DFT results

## V_OH defect (one H inside an O vacancy) in a-In-Ga-Zn-O with In:Ga:Zn = 1:3:6, charge 0, with H bonded to Zn at 1.62 Å, Zn at 1.89 Å, and 2.65 Å from the nearest O
r2SCAN results
remark: a learned potential made the glass
Bader charge of H: -0.44 e

## an O vacancy holding one H in amorphous InGaZnO4 (cooled at 270 K/ps), charge 0, with H bonded to Zn at 1.74 Å, In at 1.91 Å, and 2.85 Å from the nearest O
r2SCAN results
remark: a learned potential made the glass
Bader charge of H: -0.45 e

## hexagonal ZnO [P6_3mc, no. 186], (0001) intrinsic stacking fault of type I1 with an H interstitial, charge +1
r2SCAN results
Bader charge on H at the most stable fault site: 0.52 e
dNN(H), lowest-energy fault site: 0.965 Å
Bader charge of H far from the fault: 0.52 e
dNN(H) far from the fault: 0.964 Å

## interstitial H in amorphous In-Zn oxide (In:Zn = 1:1), charge 0, with H bonded to Zn at 1.66 Å, In at 2.22 Å, and 2.16 Å from the nearest O
r2SCAN results
remark: a learned potential made the glass
Bader charge of H: -0.21 e